{"compound": "alpha-magnesium hydride", "method": "HSE06", "theoretical E_g (direct) [eV]": 5.79}
{"compound": "OsSb2Te", "space_group": "No. 5", "method": "HSE06", "theoretical E_g (direct) [eV]": 0.37}
{"compound": "AlLiSiO4", "space_group": "No. 20", "method": "HSE06", "theoretical E_g (direct) [eV]": 6.95}
{"compound": "Li3CuMn2Te4", "space_group": "P-42m", "method": "r²SCAN", "theoretical E_g (direct) [eV]": 1.67}